Calculated properties

Q: What does r²SCAN give for Al5CuNd3 (Pmma, orthorhombic) (remark: 4f levels left out)?
A: The theoretical bandgap is 0.00 eV.

Task: estimate the r2SCAN+rVV10 result for chalcopyrite SnBeAs2.
Answer: theoretical bandgap 0.94 eV

Q: What does GGA-PBE give for cubic LaH3?
A: The theoretical bandgap is 0.00 eV.
Experiment gives it an optical gap of 1.87 eV.

Task: estimate the HSE result for InBaGeH (P-3m1, trigonal).
Answer: theoretical bandgap 0.62 eV